Calculated properties

formula; functional; remark; result
a single Co adatom on Cu(110) under 3% of biaxial tension; transition-state theory on RPBE with r2SCAN+rVV10's prefactor; "not checked against measurements; the adatom is metastable, as it's lower once it enters or rearranges the surface; the prefactor is assumed, and may be tenfold off"; "adatom-surface atom exchange rate per path at 25 °C 1.5e+07 s⁻¹; adatom-surface atom exchange rate per path at 100 °C 1.7e+08 s⁻¹; adatom-surface atom exchange rate per path at 250 °C 2.6e+09 s⁻¹; adatom-surface atom exchange rate per path at 400 °C 1.2e+10 s⁻¹"
a single Y adatom on Au(100); transition-state theory on PBEsol with r2SCAN+rVV10's prefactor; "the same calculation in r2SCAN+rVV10 missed its lab check on barriers; the adatom is metastable, as it's lower once it enters or rearranges the surface; the prefactor is assumed, and may be tenfold off; only a scale, as the barrier is under 3 kT"; adatom-surface atom exchange rate per path at 400 °C 1.6e+11 s⁻¹